DFT results

| Crystal | System | Functional | Remark | Stable charge with the Fermi level at the VBM of monolayer MoS2 [e] | Stable charge with the Fermi level at the CBM of monolayer MoS2 [e] |
|---|---|---|---|---|---|
| an N vacancy with added F near the interface of h-BN on monolayer MoS2 | 1.8 Å into the h-BN from interface 1 | TASK | one site in one model; shallow levels aren't counted; includes a wider rearrangement of the stack; its depth differs with its charge | 2 | 0.00 |
| O vacancy in the near-interface region of amorphous Al2O3 on a single MoS2 layer | a-Al2O3 side, 2.6 Å from interface 2, site with 3 Al nearest neighbors | HISS | one site in one model; shallow levels aren't counted; a nearby site is lower; a lower state of another sort isn't counted; a lower structure may be missing | 2 | 1 |